| crystal | symmetry | method | result | experiment |
|---|---|---|---|---|
| KMgO4V | R-3, rhombohedral | r²SCAN | E above hull 0.0 meV atom⁻¹; E_coh 5.36 eV atom⁻¹; ρ 2.79 g/cm3 | - |
| Ir7Mg4P6 | Im-3m, cubic | r²SCAN | enthalpy of formation -0.71 eV atom⁻¹ | - |
| Cl4Na6O | R-3c, rhombohedral | r²SCAN | electron density-of-states effective mass 0.42 m_e; CB effective density of states at 300 K 6.8e+18 per cm³; energy separation between the two lowest conduction bands 2.30 eV; valence-band hole effective mass 2.8 m_e; valence-band density-of-states effective mass 11 m_e; effective density of states in the valence band at 300 K 8.9e+20 per cm³ | - |
| ClF2KMn | P4/mmm, tetragonal | r2SCAN+U | splitting between the top valence band and the next same-spin band 0.31 eV | - |
| As2Ca6PS | P21/c, monoclinic | r2SCAN+rVV10 | nearest-neighbour Ca–P distance 2.76 angstrom; nearest-neighbour Ca–S distance 2.77 angstrom; nearest-neighbour Ca–As distance 2.96 angstrom | - |
| CsGeI3 | C2/m, monoclinic | r2SCAN+rVV10 | theoretical electronic band gap 1.90 eV | CsGeI3 (perovskite): band gap 1.6 eV |
| Al3PdPt | P3m1, trigonal | r²SCAN | ratio of absorption cross-section to particle volume for a small sphere suspended in water at wavelengths of 400 to 700 nm 18 μm²/μm³; ratio of absorption cross-section to particle volume for a small sphere suspended in water at wavelengths of 700 to 1350 nm 8.9 μm²/μm³ | - |
| RbAgRe2O8 | C2/m | r2SCAN with spin–orbit coupling | spin splitting of the valence band 0.00 meV; k-linear spin-splitting coefficient of the valence band 0.00 eV Å; SOC-induced conduction-band spin splitting 0.00 meV; coefficient α of the linear-in-k spin splitting in the conduction band 0.00 eV Å | - |
| CoNbRuSc | P4mm, tetragonal | r²SCAN | principal component of the electric field gradient at the ruthenium site 0.90 ×10²¹ V/m²; (Vxx − Vyy)/Vzz at the Ru site 0.00; magnitude of the Ru quadrupole coupling constant 10.0 MHz; max. NQR freq. (Ru) 3.01 MHz | - |
| Al3BaCo2 | Cmcm, orthorhombic | r²SCAN | ρλ product along the least favorable axis 35.8 ×10⁻¹⁶ Ω m² | - |
| In3Mg3NiPd2 | P-62m, hexagonal | r²SCAN | mean Bader basin volume V_Bader of Mg 6.2 Å^3; mean Bader basin volume V_Bader of Ni 17.9 Å^3; mean Bader basin volume V_Bader of Pd 27.8 Å^3; mean Bader basin volume V_Bader of In 23.3 Å^3 | - |
| HfS | P63/mmc, hexagonal | r²SCAN | unscreened plasma frequency 3.88 eV; √⟨v_F²⟩ 5.32 ×10⁵ m/s; ρ0 × λ 21.1 ×10⁻¹⁶ Ω m²; lowest free-carrier plasma energy 3.88 eV; largest intraband plasma frequency 3.90 eV; ρλ along the most favorable axis 20.3 ×10⁻¹⁶ Ω m² | - |
| V6AlP | Pm-3 | r²SCAN | principal component of the electric field gradient at the vanadium site -3.15 ×10²¹ V/m²; (Vxx − Vyy)/Vzz at the V site 0.65; magnitude of the V quadrupole coupling constant 3.96 MHz; max. NQR freq. (V) 0.810 MHz; principal component of the electric field gradient at the aluminum site 0.00 ×10²¹ V/m²; principal component of the electric field gradient at the phosphorus site 0.00 ×10²¹ V/m² | - |
| Ge3NiTm | Cmmm, orthorhombic | r²SCAN | unscreened plasma frequency 4.23 eV; √⟨v_F²⟩ 7.05 ×10⁵ m/s; ρ0 × λ 20.9 ×10⁻¹⁶ Ω m²; lowest free-carrier plasma energy 2.59 eV; largest intraband plasma frequency 4.94 eV; ρλ along the most favorable axis 15.4 ×10⁻¹⁶ Ω m² | - |
| C12H8FN3 | P-1, triclinic | r2SCAN+rVV10 shifted to the HSE06 gap | static index of refraction (electronic only) 1.93; ε∞ 3.71; index of refraction at 589 nm 2.03; long-wavelength birefringence 0.692; birefringence value (Δn) at λ = 589 nm 0.841; Abbe value 10 | - |
| Al2In3Y3 | Cmcm, orthorhombic | r²SCAN | ρλ product along the least favorable axis 27.6 ×10⁻¹⁶ Ω m² | - |
| Hf3Ni4P4 | Immm, orthorhombic | r²SCAN | mean Bader basin volume V_Bader of Hf 12.5 Å^3; mean Bader basin volume V_Bader of Ni 11.1 Å^3; mean Bader basin volume V_Bader of P 16.6 Å^3 | - |
| Sr2PdPtAl4 | Amm2 | r²SCAN | rigidity modulus 37.1 GPa; elastic modulus (E) 92.4 GPa; Poisson's ratio 0.25; ρ 5.41 g/cm3; K 57.8 GPa; universal anisotropy 0.71 | - |
| Ga3Hf3Sb3Zr7 | P-62m, hexagonal | r²SCAN | unscreened Drude plasma energy 2.44 eV; minimum Drude plasma frequency over polarization directions 2.12 eV; energy of the lowest-lying plasmon 17.17 eV; solar absorptance αs (opaque) 47 %; visible transmittance T_vis at a film thickness of 10 nm 22 %; energy width ΔE of the hyperbolic window 0.00 eV | - |
| Ag6Ga2Al | P-1 | r²SCAN | nearest-neighbour Ag–Al distance 2.74 angstrom; nearest-neighbour Ag–Ga distance 2.77 angstrom | - |
| Rb2NaVS4 | Fddd | HSE06 | theoretical electronic band gap 2.72 eV | - |
| Y2GaAs | Cmcm | r²SCAN | C44 41.0 GPa; C55 78.2 GPa; C66 41.1 GPa | - |
| Fe4Rh | C2/m, monoclinic | r²SCAN | Re εr at 633 nm wavelength -4.3; imaginary part of the dielectric constant at a wavelength of 633 nm 20 | - |
| As2Ba3BiNa3 | P-62m, hexagonal | r2SCAN+rVV10 | K 31.6 GPa | - |